gaseous Ge(NMe2)3⁻, singlet, anion of: tris(dimethylamido)germanium by ωB97X-D3(BJ) -> Hirshfeld charge on Ge 0.10 e, lowest net charge (Hirshfeld) on an individual dimethylamide ligand -0.37 e, highest net Hirshfeld charge of any dimethylamide ligand -0.35 e
gaseous Ge(tBu)Cl3⁻, doublet, anion of: (tert-butyl)trichlorogermane by ωB97X-D3(BJ) -> Hirshfeld charge on Ge 0.25 e, q_Hirshfeld(tBu) -0.27 e, least positive chlorine partial atomic charge (Hirshfeld) -0.36 e, highest q_Hirshfeld among the Cl atoms -0.26 e, Hirshfeld ρs(Ge) 0.45, Hirshfeld spin population on the tert-butyl ligand 0.09
gaseous GeCl2(NH2), name: amidodichlorogermanium by ωB97X-D3(BJ) -> Hirshfeld charge on Ge 0.37 e, net charge on each Cl atom from Hirshfeld population analysis -0.16 e, Hirshfeld charge on the NH2 ligand -0.04 e, Hirshfeld ρs(Ge) 0.56, Hirshfeld spin population on each Cl atom 0.13, net spin population on the amido moiety in the Hirshfeld scheme 0.18
gaseous GeCl3(dmp), name: trichloro(3-dimethylaminopropyl)germane by ωB97X-D3(BJ) -> Hirshfeld charge on Ge 0.41 e, least positive chlorine partial atomic charge (Hirshfeld) -0.20 e, highest q_Hirshfeld among the Cl atoms -0.14 e, Hirshfeld charge on the 3-dimethylaminopropyl ligand 0.06 e
gaseous GeMeI, name: iodo(methyl)germanium by ωB97X-D3(BJ) -> Hirshfeld charge on Ge 0.28 e, net Hirshfeld charge on the Me ligand -0.11 e, Hirshfeld charge on I -0.16 e
gaseous GeH2(PMe3), name: dihydrido(trimethylphosphine)germanium by ωB97X-D3(BJ) -> Hirshfeld charge on Ge -0.13 e, Hirshfeld charge q per single-atom H ligand on the central Ge -0.11 e, Hirshfeld charge on the trimethylphosphine ligand 0.35 e
gaseous GeCpMe3⁻, doublet, in loosely held pieces, anion of: (cyclopentadienyl)trimethylgermane by ωB97X-D3(BJ) (remark: the ion is at best metastable) -> Hirshfeld charge on Ge 0.27 e, Hirshfeld ρs(Ge) 0.55
gaseous GeF3Br, name: bromotrifluorogermane by ωB97X-D3(BJ) -> Hirshfeld charge on Ge 0.63 e, net charge on each F atom from Hirshfeld population analysis -0.20 e, Hirshfeld charge on Br -0.02 e
gaseous GeHF, name: fluorogermylene by ωB97X-D3(BJ) -> Hirshfeld charge on Ge 0.37 e, Hirshfeld charge on H -0.11 e, Hirshfeld charge on F -0.26 e
gaseous GeMe2(NMe2)⁺, singlet, cation of: (dimethylamido)dimethylgermanium by ωB97X-D3(BJ) -> Hirshfeld charge on Ge 0.66 e, net Hirshfeld charge of each methyl (CH3) ligand 0.09 e, dimethylamido ligand charge (Hirshfeld) 0.17 e
gaseous Ge(OEt)⁻, triplet, anion of: ethoxogermanium by ωB97X-D3(BJ) -> Hirshfeld charge on Ge -0.53 e, partial charge of the coordinated ethoxy group in the Hirshfeld scheme -0.47 e, Hirshfeld ρs(Ge) 1.78, Hirshfeld spin population on the ethoxy ligand 0.22
gaseous GeH2(NCMe)⁻, doublet, in loosely held pieces, anion of: (acetonitrile)dihydridogermanium by ωB97X-D3(BJ) -> Hirshfeld charge on Ge -0.54 e, Hirshfeld ρs(Ge) 0.88
gaseous Ge(tBu)Cl3⁺, doublet, cation of: (tert-butyl)trichlorogermane by ωB97X-D3(BJ) -> Hirshfeld charge on Ge 0.49 e, q_Hirshfeld(tBu) 0.51 e, net charge on each Cl atom from Hirshfeld population analysis 0.00 e, Hirshfeld ρs(Ge) 0.20, Hirshfeld spin population on the tert-butyl ligand 0.60, Hirshfeld spin population on each Cl atom 0.07
gaseous GeH(SiH3)⁺, doublet, rearranged, cation of: hydrido(silyl)germanium by ωB97X-D3(BJ) -> Hirshfeld charge on Ge 0.54 e, Hirshfeld ρs(Ge) 0.88
gaseous GeMe3(OPh)⁺, doublet, cation of: trimethyl(phenoxy)germane by ωB97X-D3(BJ) -> Hirshfeld charge on Ge 0.52 e, net Hirshfeld charge of each methyl (CH3) ligand -0.01 e, Hirshfeld charge on the phenoxo ligand 0.50 e, Hirshfeld ρs(Ge) 0.01, spin population (Hirshfeld) of each Me ligand 0.01, Hirshfeld spin population on the phenoxo ligand 0.98
gaseous Ge(OH)4⁻, doublet, anion of: tetrahydroxygermane by ωB97X-D3(BJ) -> Hirshfeld charge on Ge 0.27 e, lowest Hirshfeld group charge among the hydroxyl ligands -0.34 e, maximum Hirshfeld charge among the hydroxo ligands -0.30 e, Hirshfeld ρs(Ge) 0.59, minimum hydroxo ligand spin population (Hirshfeld) 0.04, maximum integrated Hirshfeld spin density on one hydroxyl ligand 0.16
gaseous GeF3, name: trifluorogermyl radical by ωB97X-D3(BJ) -> Hirshfeld charge on Ge 0.64 e, net charge on each F atom from Hirshfeld population analysis -0.21 e, Hirshfeld ρs(Ge) 0.69, Hirshfeld spin population on each F atom 0.10
gaseous GePhCl3⁺, doublet, cation of: trichloro(phenyl)germane by ωB97X-D3(BJ) -> Hirshfeld charge on Ge 0.43 e, Hirshfeld charge on the phenyl ligand 0.79 e, net charge on each Cl atom from Hirshfeld population analysis -0.08 e, Hirshfeld ρs(Ge) 0.00, Hirshfeld spin population on the phenyl ligand 0.99, Hirshfeld spin population on each Cl atom 0.00
gaseous GeMe3(NH2)⁺, doublet, cation of: aminotrimethylgermane by ωB97X-D3(BJ) -> Hirshfeld charge on Ge 0.52 e, least positive Hirshfeld charge on one methyl ligand 0.02 e, most positive Hirshfeld charge of an individual coordinated methyl group 0.03 e, Hirshfeld charge on the NH2 ligand 0.40 e, Hirshfeld ρs(Ge) 0.03, minimum stockholder (Hirshfeld) spin population summed over the atoms of one methyl ligand 0.01
gaseous Ge(OMe)⁺, singlet, cation of: methoxogermanium by ωB97X-D3(BJ) -> Hirshfeld charge on Ge 0.91 e, Hirshfeld charge of the OMe group 0.09 e
gaseous GeH⁺, singlet, cation of: germylidyne radical by ωB97X-D3(BJ) -> Hirshfeld charge on Ge 1.02 e, Hirshfeld charge on H -0.02 e
gaseous GeH2Br⁻, singlet, anion of: bromogermyl radical by ωB97X-D3(BJ) -> Hirshfeld charge on Ge -0.24 e, net charge on each H atom from Hirshfeld population analysis -0.16 e, Hirshfeld charge on Br -0.44 e
gaseous GeMe2(OMe)⁺, singlet, cation of: methoxodimethylgermanium by ωB97X-D3(BJ) -> Hirshfeld charge on Ge 0.76 e, net Hirshfeld charge of each methyl (CH3) ligand 0.11 e, Hirshfeld charge of the OMe group 0.00 e
gaseous GeEt3Cl⁺, doublet, cation of: chlorotriethylgermane by ωB97X-D3(BJ) -> Hirshfeld charge on Ge 0.51 e, least positive Hirshfeld charge on one ethyl ligand 0.10 e, most positive Hirshfeld charge on one ethyl ligand 0.36 e, Hirshfeld charge on Cl -0.06 e, Hirshfeld ρs(Ge) 0.17, lowest Hirshfeld spin population on one ethyl ligand 0.06